First-principles data

vacancy-compensated Ni-doped Pca2₁ Hf0.5Zr0.5O2, Ni on 9.38% of cation sites and vacancies on 4.69% of O sites, σ = 0, Zr15Hf14Ni3O61 SQS (one configuration), lowest path found for P reversal of 32 f.u., no constraint on the path | r2SCAN+rVV10 | transition-state volume per cation 33.28 Å^3 | calculated energy gap (at the transition state) 2.20 eV
alpha-Al2O3 (space group R-3c), Sb on Al's site | DD-RSH-CAM (remark: the host's gap may be too wide) | (0/+2) CTL above the VBM 5.65 eV | (0/+2) CTL below the CBM 4.33 eV | (-4/-2) CTL above the VBM 9.06 eV | (-4/-2) CTL below the CBM 0.92 eV
atomic fluorine adsorbed as a layer on Si-terminated TaSi2(10-12), in-plane cell area 1.53 nm² | RPBE//rev-vdW-DF2 (remark: not checked against measurements; the surface itself rearranges) | ΔEf per adsorbate at 9.8 nm^-2 vs. F2(g), mean -3.63 eV | ΔEf per adsorbate at 11.8 nm^-2 vs. F2(g), mean -3.55 eV
PdIn (space group #221), r2SCAN-optimized geometry | HSE06 + Boltzmann transport with a constant relaxation time (remark: the same calculation in r2SCAN missed its lab check on Hall coefficients for a constant mean free path) | ordinary RH at 295 K (low-field limit, negative if electron-like) 0.450 ×10⁻¹⁰ m³/C